Computed values

DFT (r2SCAN) predicts that trigonal AgAsTeO6 (space group P-31c) has a bulk modulus of 92 GPa.
r²SCAN+U predicts that monoclinic Mn2P4O13 (space group P21/c) has a bulk modulus of 52 GPa.
r²SCAN+U gives monoclinic BaCaFe4O7 (space group Cc) a bulk modulus of 103 GPa.
DFT (r2SCAN) predicts that orthorhombic DyFeAl4 (space group Pmma) has a bulk modulus of 94 GPa.